Simulation summary

Within r2SCAN, of the electrons alone, at long wavelengths, cubic CsF7Xe (space group P213) is found to have a refractive index of 1.561 and an optical birefringence of 0.000.
orthorhombic BrNZr (space group Pmmn) was studied in DFT-r2SCAN, where its r2SCAN-calculated ε_inf equals 5.18.
hexagonal Cu4YZn (space group P-6m2) was studied in DFT-PBE, where its minimum plasma frequency over all directions equals 5.11 eV, its largest plasma energy ħω_p along any direction equals 6.86 eV, its r.m.s. velocity on the Fermi surface equals 5.77 10⁵ m/s, its bulk resistivity times mean free path, ρ0λ equals 9.3 10⁻¹⁶ Ω m², its best-axis resistivity scaling figure of merit ρ0 × λ equals 6.9 10⁻¹⁶ Ω m² and its ρλ along the worst axis equals 11.2 10⁻¹⁶ Ω m².
rhombohedral Li2N3TiV (space group R3m) was studied in DFT-r2SCAN, where its crystal density equals 4.20 g/cm^3, its signed distance to the hull of all other phases (positive above) equals 98 meV/atom, its crystal binding energy relative to isolated atoms equals 5.06 eV per atom and its N(EF) equals 0.09 per eV per atom.
Within DFT-PBEsol, hexagonal AsPd (space group P63/mmc) is found to have a net magnetization of 0.00 Bohr magnetons per atom.
trigonal BrCl2CsHg (space group P3221) was studied in DFT-HSE06, where its calculated lowest direct bandgap equals 2.71 eV.
monoclinic AgCs2I5 (space group Pm) was studied in r2SCAN+rVV10, where its V/N equals 43.7 Å^3/atom.
RbBr2 (space group C2/m) was studied in r2SCAN, of the electrons alone, at long wavelengths, where its optical birefringence equals 0.564 and its refractive index equals 1.845.